Relaxed structures from a DFT study of N on O's site next to N on O's site in SnO2 (P42/mnm)

They can include metastable forms, forms that only their symmetry keeps from distorting, and reference structures, such as a clean host or a free molecule. Many lattices were held, and may come from another functional. Learned potentials proposed many of the starting structures, and made any amorphous part.

A supercell with the defect (2 N, 46 O and 24 Sn atoms, charge -1, net moment 1 μB), relaxed in r2SCAN:
72
Lattice="0 0 -9.602 -9.5191 0 3.2007 4.7596 9.5191 0" pbc="T T T"
O -0.911 0.942 -8.001
Sn -2.362 2.386 -8
O 0.905 3.813 -8.001
O -0.906 5.702 -8.002
Sn 2.387 7.137 -8.008
O 0.92 8.576 -8.002
Sn -4.743 0.002 -6.407
O -8.042 1.432 -6.417
O -3.267 1.44 -6.417
O -6.242 3.348 -6.412
O -1.462 3.323 -6.397
Sn -4.745 4.768 -6.402
Sn 0.003 4.765 -6.4
O -3.262 6.193 -6.394
O 1.476 6.196 -6.404
O -1.469 8.1 -6.423
O 3.278 8.072 -6.405
O -3.951 8.503 -4.852
O -0.924 0.938 -4.8
O -5.575 1.024 -4.847
Sn -7.117 2.375 -4.809
Sn -2.386 2.369 -4.802
O -3.851 3.81 -4.81
O 0.905 3.809 -4.802
O -5.667 5.703 -4.812
O -0.902 5.699 -4.804
Sn 2.378 7.144 -4.796
Sn -2.369 7.178 -4.784
O 0.932 8.589 -4.816
Sn -4.786 0.004 -3.201
Sn -0.018 0.006 -3.196
N -7.973 1.34 -3.2
O -3.29 1.431 -3.198
O -1.479 3.315 -3.199
O -6.224 3.361 -3.202
Sn -4.755 4.767 -3.201
Sn -0.011 4.757 -3.202
O -3.295 6.164 -3.2
O 1.463 6.193 -3.201
O 3.261 8.087 -3.188
N -1.588 8.226 -3.201
Sn -4.749 9.474 -3.2
O -0.918 0.95 -1.599
O -5.574 1.026 -1.553
Sn -7.117 2.375 -1.593
Sn -2.397 2.377 -1.599
O -3.858 3.814 -1.59
O 0.906 3.815 -1.604
O -5.673 5.708 -1.591
O -0.906 5.696 -1.596
Sn 2.366 7.139 -1.6
Sn -2.369 7.179 -1.617
O 0.92 8.584 -1.587
O -3.954 8.503 -1.55
Sn -4.745 0.002 0.005
Sn -0.015 0.006 -0.004
O -8.043 1.43 0.016
O -3.265 1.437 0.015
O -6.241 3.347 0.01
O -1.468 3.322 -0.006
Sn -4.752 4.775 0.001
Sn -0.002 4.758 -0.002
O -3.264 6.195 -0.006
O 1.47 6.189 0.003
O -1.472 8.101 0.022
O 3.264 8.087 -0.011
O -5.644 0.961 1.601
Sn -7.135 2.379 1.599
O -3.842 3.826 1.599
O -5.658 5.715 1.603
Sn -2.383 7.147 1.601
O -3.873 8.571 1.6

A supercell with the defect (2 N, 46 O and 24 Sn atoms, charge -1, net moment 1 μB), relaxed in HSE06:
72
Lattice="0 0 -9.602 -9.5191 0 3.2007 4.7596 9.5191 0" pbc="T T T"
O -0.925 0.931 -8.002
Sn -2.368 2.385 -8.001
O 0.912 3.822 -7.999
O -0.914 5.687 -8.003
Sn 2.378 7.132 -8.01
O 0.926 8.589 -8.002
Sn -4.748 0.003 -6.406
O -8.048 1.451 -6.415
O -3.284 1.453 -6.416
O -6.226 3.343 -6.419
O -1.456 3.303 -6.398
Sn -4.737 4.781 -6.401
Sn -0.002 4.761 -6.4
O -3.266 6.217 -6.387
O 1.467 6.2 -6.404
O -1.457 8.087 -6.427
O 3.282 8.05 -6.407
O -0.935 0.927 -4.802
O -5.61 0.996 -4.84
Sn -7.103 2.395 -4.822
Sn -2.395 2.364 -4.8
O -3.849 3.818 -4.811
O 0.916 3.821 -4.799
O -5.679 5.689 -4.814
O -0.914 5.668 -4.811
Sn 2.372 7.138 -4.795
Sn -2.351 7.185 -4.772
O -3.924 8.542 -4.844
O 0.949 8.603 -4.825
Sn -0.015 0.008 -3.198
N -8.028 1.406 -3.2
O -3.31 1.432 -3.198
O -1.479 3.3 -3.2
O -6.211 3.35 -3.202
Sn -4.751 4.771 -3.201
Sn -0.018 4.759 -3.2
O -3.313 6.176 -3.2
O 1.457 6.203 -3.196
O 3.271 8.074 -3.192
N -1.542 8.166 -3.2
Sn -4.768 9.464 -3.201
Sn -0.034 9.489 -3.2
O -0.925 0.937 -1.6
O -5.61 0.999 -1.562
Sn -7.104 2.397 -1.579
Sn -2.404 2.371 -1.602
O -3.855 3.822 -1.589
O 0.913 3.823 -1.605
O -5.684 5.694 -1.59
O -0.918 5.665 -1.59
Sn 2.37 7.142 -1.598
Sn -2.352 7.185 -1.629
O -3.929 8.54 -1.558
O 0.94 8.602 -1.574
Sn -4.751 0.004 0.005
Sn -0.012 0.008 -0.002
O -8.049 1.448 0.014
O -3.283 1.452 0.015
O -6.223 3.342 0.017
O -1.464 3.303 -0.006
Sn -4.742 4.785 0.001
Sn -0.005 4.751 -0.002
O -3.268 6.218 -0.012
O 1.464 6.195 0
O -1.462 8.089 0.025
O 3.278 8.071 -0.005
O -5.654 0.953 1.601
Sn -7.137 2.381 1.599
O -3.829 3.846 1.6
O -5.657 5.712 1.601
Sn -2.38 7.149 1.6
O -3.863 8.587 1.601

A supercell with the defect (2 N, 46 O and 24 Sn atoms, charge -1, net moment 1 μB), relaxed in PBEsol:
72
Lattice="0 0 -9.602 -9.5191 0 3.2007 4.7596 9.5191 0" pbc="T T T"
O -0.887 0.965 -8.005
Sn -2.36 2.388 -8.001
O 0.887 3.799 -8.001
O -0.887 5.723 -8
Sn 2.397 7.144 -8.005
O 0.903 8.558 -8.002
Sn -4.74 0.001 -6.406
O -8.024 1.41 -6.421
O -3.241 1.42 -6.417
O -1.482 3.348 -6.397
O -6.267 3.354 -6.402
Sn -4.754 4.758 -6.402
Sn 0.009 4.769 -6.399
O -3.249 6.17 -6.4
O 1.498 6.188 -6.404
O -1.49 8.115 -6.419
O 3.266 8.104 -6.403
O -5.538 1.049 -4.851
O -3.979 8.475 -4.852
O -0.901 0.958 -4.797
Sn -7.133 2.355 -4.796
Sn -2.381 2.373 -4.804
O -3.865 3.798 -4.809
O 0.883 3.794 -4.804
O -5.645 5.721 -4.811
O -0.881 5.731 -4.798
Sn -2.385 7.17 -4.794
Sn 2.383 7.151 -4.798
O 0.903 8.567 -4.805
Sn -4.784 0.028 -3.201
Sn -0.018 0.006 -3.196
N -7.903 1.271 -3.201
O -3.263 1.42 -3.199
O -1.496 3.337 -3.198
O -6.246 3.376 -3.201
Sn -4.758 4.762 -3.2
Sn -0.006 4.755 -3.202
O -3.272 6.148 -3.2
O 1.484 6.176 -3.205
O 3.242 8.105 -3.185
N -1.614 8.253 -3.201
Sn -4.733 9.496 -3.201
O -0.9 0.967 -1.6
Sn -7.132 2.354 -1.607
Sn -2.395 2.381 -1.597
O -3.872 3.803 -1.59
O 0.889 3.802 -1.602
O -5.652 5.727 -1.593
O -0.885 5.725 -1.601
Sn 2.361 7.136 -1.601
Sn -2.384 7.17 -1.605
O 0.889 8.56 -1.597
O -5.538 1.05 -1.549
O -3.979 8.476 -1.55
Sn -4.742 0 0.005
Sn -0.016 0.006 -0.005
O -8.026 1.41 0.018
O -3.241 1.418 0.015
O -1.487 3.347 -0.006
O -6.267 3.354 -0.001
Sn -4.763 4.767 0.001
Sn 0.001 4.762 0
O -3.25 6.171 0.001
O 1.489 6.178 0.007
O -1.493 8.115 0.02
O 3.243 8.106 -0.015
O -5.624 0.973 1.601
Sn -7.133 2.379 1.6
O -3.868 3.802 1.597
O -5.649 5.723 1.604
Sn -2.384 7.146 1.602
O -3.893 8.551 1.6

A supercell with the defect (2 N, 46 O and 24 Sn atoms, charge -1, net moment 1 μB), relaxed in RPBE:
72
Lattice="0 0 -9.602 -9.5191 0 3.2007 4.7596 9.5191 0" pbc="T T T"
O -0.842 1.007 -8.002
Sn -2.356 2.388 -8.001
O 0.854 3.759 -7.999
O -0.854 5.759 -8
Sn 2.398 7.145 -8.005
O 0.865 8.517 -8.002
Sn -4.74 0 -6.406
O -7.986 1.368 -6.421
O -3.202 1.378 -6.418
O -6.298 3.389 -6.399
O -1.516 3.386 -6.397
Sn -4.753 4.757 -6.401
Sn 0.01 4.769 -6.399
O -3.216 6.134 -6.398
O 1.529 6.154 -6.404
O 3.23 8.146 -6.403
O -1.527 8.155 -6.419
O -5.499 1.091 -4.852
O -4.018 8.431 -4.853
O -0.859 0.998 -4.799
Sn -7.134 2.349 -4.794
Sn -2.38 2.371 -4.805
O -3.892 3.765 -4.807
O 0.851 3.754 -4.805
O -5.615 5.754 -4.81
O -0.847 5.77 -4.797
Sn -2.384 7.174 -4.792
Sn 2.383 7.152 -4.797
O 0.863 8.526 -4.803
Sn -4.789 0.029 -3.201
Sn -0.015 0.004 -3.196
N -7.863 1.226 -3.199
O -3.226 1.378 -3.199
O -6.281 3.41 -3.202
O -1.526 3.37 -3.198
Sn -4.758 4.762 -3.201
Sn -0.006 4.755 -3.203
O -3.235 6.113 -3.199
O 1.52 6.137 -3.205
O 3.206 8.146 -3.184
N -1.654 8.298 -3.202
Sn -4.726 9.493 -3.2
O -0.861 1.007 -1.6
Sn -7.131 2.35 -1.608
Sn -2.394 2.378 -1.598
O -3.9 3.77 -1.591
O 0.857 3.764 -1.601
O -5.624 5.758 -1.594
O -0.85 5.764 -1.602
Sn 2.36 7.135 -1.601
Sn -2.381 7.174 -1.608
O 0.846 8.516 -1.6
O -5.498 1.092 -1.548
O -4.016 8.432 -1.549
Sn -0.015 0.006 -0.004
O -7.988 1.369 0.018
O -3.2 1.375 0.016
O -6.299 3.39 -0.003
O -1.519 3.383 -0.007
Sn -4.762 4.767 0
Sn 0.002 4.762 0
O -3.218 6.135 -0.002
O 1.523 6.141 0.007
O 3.204 8.149 -0.016
O -1.529 8.155 0.02
Sn 0.018 9.518 0.004
O -5.587 1.013 1.6
Sn -7.13 2.379 1.6
O -3.899 3.764 1.597
O -5.616 5.76 1.604
Sn -2.386 7.145 1.601
O -3.928 8.511 1.601
